Calculated properties

Crystal  Space group  Case  Theory  Remark  Result
conversion of CH3C(O)OOH and SiH2(OH)(SiH2PH2) to CH3COOH and SiH2(OH)(OSiH2PH2) in an aqueous medium  -  1 molar in pure water, molecules treated as undissociated, explicit solvent omitted  ωB97M-V/SMD//B3LYP-D4  checked against only a few measurements  Gibbs free energy of reaction at 25 °C -539.2 kJ/mol; electronic reaction energy ΔE -548.6 kJ/mol
substitutional Cu at a lattice site 0.7 Å below the stepped Rh(211) surface  -  -  rev-vdW-DF2  -  vertical offset of Cu above the highest atoms of the clean substrate -0.66 angstrom; Δr(Cu) relative to the lattice site 0.09 angstrom; shortest d(Cu–Rh) 2.62 angstrom; atoms-in-molecules (AIM) charge of copper 0.18 e; maximum relaxation distance of any host atom 0.05 angstrom
Al3Ti  I4/mmm  free-standing 0.61 nm diameter [001] nanowire, D022 structure, 16 atoms per repeat, as Al12Ti4, 300 K, current along the wire  PBEsol on rescaled r2SCAN geometries  not checked against measurements; partly reconstructed from the ideal cut  ballistic conductance at -0.2 eV relative to the Fermi level 2.08 G₀; ballistic conductance at -0.1 eV relative to the Fermi level 1.77 G₀; ballistic conductance at +0.1 eV relative to the Fermi level 2.43 G₀; ballistic conductance at +0.2 eV relative to the Fermi level 2.56 G₀
amorphous Ga-Zn oxide (Ga:Zn = 1:5)  -  Zn atom (bonded to 4 O; 2.25 Å from the defect) at interstitial H (charge -1; as a hydroxyl; nearest metals Zn at 2.2 Å, Ga at 2.3 Å, Zn at 2.5 Å, Zn at 2.6 Å and Zn at 2.7 Å)  HSE06 on r2SCAN geometries  such values missed their lab check; a learned potential made the glass; metals trap two of the electrons, and in HSE06 such forms are almost never as stable as charge +1; includes a lasting rearrangement of the glass  C_Q(⁶⁷Zn) -13.6 MHz